crystal & space group & case & functional & remark & result \\
\hline
orthorhombic Ni$_{3}$CoSi$_{8}$ & Pmmm & - & DFT (LDA) & doubtful: the result may have an error that comes from the set-up or the analysis & first-shell Si bond distance (max.) 2.687 Å \\
monoclinic GeSi$_{2}$N$_{4}$ & P2$_{1}$/m & +2.4% uniaxial strain along [001] & DFT-PBE & - & first-shell Si bond distance (max.) 1.768 Å; mean transverse normal strain -0.663 % \\
orthorhombic Pd$_{2}$GeSi & Pmn2$_{1}$ & +1% uniaxial strain along [010] & DFT-PBE & - & first-shell Si bond distance (max.) 2.912 Å; mean transverse normal strain -0.369 % \\
Ti3VSi4 & Pmmm & +2.4% uniaxial strain along [100] & DFT-PBEsol & - & first-shell Si bond distance (max.) 2.811 Å; mean transverse normal strain -0.907 % \\
protoenstatite (magnesium metasilicate) & - & - & DFT (LDA) & - & first-shell Si bond distance (max.) 1.668 Å \\
PtPdSi2 & Pmc21 & - & DFT-r2SCAN & - & first-shell Si bond distance (max.) 2.819 Å \\
monoclinic Sn$_{3}$GeSi$_{2}$N$_{8}$ & Pm & -2% biaxial strain in the (001) plane & DFT-PBE & - & first-shell Si bond distance (max.) 1.816 Å; out-of-plane strain normal to (001) 1.506 % \\
SiGeC14 & Imm2 & +1.5% biaxial strain in the (100) plane & DFT-PBE & - & first-shell Si bond distance (max.) 1.824 Å; out-of-plane strain normal to (100) -0.391 % \\
orthorhombic platinum silicide & Pnma & - & DFT-PBE & - & first-shell Si bond distance (max.) 2.890 Å \\
Ir2CoNi5Si8 & Pm & +3% biaxial strain in the (001) plane & DFT-PBE & - & first-shell Si bond distance (max.) 2.806 Å; out-of-plane strain normal to (001) -2.855 % \\
orthorhombic disilicon dinitride oxide (Si$_{2}$N$_{2}$O) & Cmc2$_{1}$ & +1% biaxial strain in the (001) plane & DFT-PBE & - & first-shell Si bond distance (max.) 1.751 Å; out-of-plane strain normal to (001) -0.313 % \\
Ni2GeSi & Pmc21 & - & DFT-PBEsol & - & first-shell Si bond distance (max.) 2.748 Å \\
IrCoGeSi & P21 & -1% uniaxial strain along [001] & DFT-r2SCAN & - & first-shell Si bond distance (max.) 3.054 Å; mean transverse normal strain 0.357 % \\
monoclinic Ni$_{2}$PdPtSi$_{4}$ & Pm & +0.75% uniaxial strain along [010] & DFT-PBEsol & - & first-shell Si bond distance (max.) 2.743 Å; mean transverse normal strain -0.291 % \\
orthorhombic GeSi$_{3}$O$_{8}$ & Immm & -1.5% uniaxial strain along [010] & DFT-PBEsol & - & first-shell Si bond distance (max.) 1.858 Å; mean transverse normal strain 0.182 % \\
orthorhombic VTiSi$_{4}$ & Amm2 & +2.4% biaxial strain in the (010) plane & DFT-PBEsol & - & first-shell Si bond distance (max.) 3.211 Å; out-of-plane strain normal to (010) -1.753 % \\